Simulation summary

| Crystal | Symmetry | Functional | Remark | Result |
|---|---|---|---|---|
| MgPb7SSe7 | P3m1 | PET-MAD-S 1.6 (machine-learned potential) | - | elastic stiffness constant C11 43.41 GPa; elastic stiffness constant C12 52.71 GPa; elastic stiffness constant C13 11.47 GPa; elastic stiffness constant C33 93.74 GPa; elastic stiffness constant C44 11.46 GPa |
| Nb1 Rh1 | P4/mmm | LDA | - | density of states N(E) averaged over approximately EF ± 0.2 eV 0.797 states/eV per atom; average vF 6.252 10⁵ m/s |
| Au2 Ca1 Pd3 | P6/mmm | r2SCAN | - | volume per atom 18.9 Å³/atom |
| Pd1 Sn2 | Fm-3m | PBEsol | without LO-TO splitting | top zone-centre optical mode 142 cm-1 |
| Cs2 I1 N3 | P4/mbm | r²SCAN+D3(BJ) | - | average electronic part of the relative permittivity 2.865; long-wavelength refractive index n∞ averaged over polarisation directions 1.693; optical birefringence (extraordinary minus ordinary) -0.107 |
| Hf3 Nb2 Sc1 | P-62m | r2SCAN | - | volume per atom 21.1 Å³/atom |
| Ag2SnSe3 | Imm2 | PBEsol | - | compression modulus 53 GPa |
| Ca2 O3 Zn1 | Immm | SevenNet-l3i5 (machine-learned potential) | - | volume per atom 13.2 Å³/atom |
| Nb1 W2 | Cmmm | r2SCAN | - | mass density 15.46 g/cm³; average nearest-neighbour interatomic distance 2.760 Å; unit-cell parameter a 4.538 Å; b lattice parameter 13.61 Å; c 3.205 Å; Nb-site bond length averaged over the 8 nearest neighbours 2.785 Å |
| Ga5 P4 Sb1 | I-4m2 | MACE-MPA-0 (machine-learned potential) | - | Voigt–Reuss–Hill shear modulus 37.66 GPa; E_Hill 96.23 GPa; elastic stiffness constant C11 124.0 GPa; elastic stiffness constant C12 37.30 GPa; elastic stiffness constant C13 55.75 GPa; elastic stiffness constant C33 103.5 GPa |
| Al1 In4 P5 | R3m | optB88-vdW | - | hole effective mass (harmonic mean over directions) 0.166 m₀ |
| Ba1 Ir2 Ni1 | R3m | r2SCAN | - | formation energy -0.18 eV atom⁻¹ |